Simulation summary

When B trapped at a vacancy of C in Ti2CN (I41/amd) is calculated with r2SCAN meta-GGA (remark: not checked against measurements; the lone vacancy reconstructs, with one N atom moved from its own site to a site of C), the base-10 logarithm of the number of vacancies per host atom needed to bind half of the boron atoms at 100 °C is -53.1, the base-10 logarithm of the number of vacancies per host atom needed to bind half of the boron atoms at 400 °C is -29.1 and the base-10 logarithm of the number of vacancies per host atom needed to bind half of the boron atoms at 800 °C is -18.0.
When B bound to the Co vacancy in cobalt monosilicide (P213) is calculated with r2SCAN meta-GGA (remark: not checked against measurements), the base-10 logarithm of the number of vacancies per host atom needed to bind half of the boron atoms at 100 °C is -7.4, the base-10 logarithm of the number of vacancies per host atom needed to bind half of the boron atoms at 400 °C is -4.7 and the base-10 logarithm of the number of vacancies per host atom needed to bind half of the boron atoms at 800 °C is -3.5.
We ran PBEsol on rescaled r2SCAN geometries on B trapped at a vacancy of Si in Ni2Si (Pnma) (remark: not checked against measurements) and found that its base-10 logarithm of the number of vacancies per host atom needed to bind half of the boron atoms at 100 °C is -42.2, its base-10 logarithm of the number of vacancies per host atom needed to bind half of the boron atoms at 400 °C is -23.7 and its base-10 logarithm of the number of vacancies per host atom needed to bind half of the boron atoms at 800 °C is -15.2.